| formula | symmetry | system | method | remark | result |
|---|---|---|---|---|---|
| Rh2InGa | P4/mmm | interstitial H | r2SCAN meta-GGA | - | binding energy of a single interstitial H atom -0.81 eV |
| Nb₂TiB₆ | No. 191 | point defect Hᵢ | r2SCAN meta-GGA | - | binding energy of a single interstitial H atom -1.87 eV; relaxation volume of one H interstitial 2.2 Å^3 |
| Ti₄C₃N | No. 166 | point defect Hᵢ | r2SCAN meta-GGA | - | binding energy of a single interstitial H atom -1.26 eV; relaxation volume of one H interstitial 2.5 Å^3; change in total cell magnetisation on addition of one hydrogen atom 0.00 μ_B |
| Bi₃Y₄Sb | No. 221 | point defect Hᵢ | r2SCAN+rVV10 | - | binding energy of a single interstitial H atom -0.90 eV; relaxation volume of one H interstitial -0.8 Å^3; change in total cell magnetisation on addition of one hydrogen atom 0.00 μ_B |
| Zn₁₆PdY₂ | No. 160 | point defect Hᵢ | r2SCAN meta-GGA | in a cell of 19 atoms | binding energy of a single interstitial H atom -0.18 eV; relaxation volume of one H interstitial 1.2 Å^3 |
| ZrCr₄N₅ | No. 12 | point defect Hᵢ | r2SCAN meta-GGA | - | binding energy of a single interstitial H atom -2.22 eV; relaxation volume of one H interstitial 5.6 Å^3; change in total cell magnetisation on addition of one hydrogen atom 0.19 μ_B |